Crystal, Space group, Functional, Result
RuIrZnGe, F-43m, r²SCAN, formation energy from the elements -0.25 eV/atom
alpha-VO(TeO3), P21/c, r²SCAN+U, "band gap pressure coefficient -36.1 meV/GPa; computed ∂Eg/∂(ln V) 2.65 eV; computed direct band gap deformation potential ∂Eg,dir/∂ln V 2.26 eV; volume scaling exponent of the magnetic moment 0.25; bulk modulus of elasticity 73.3 GPa"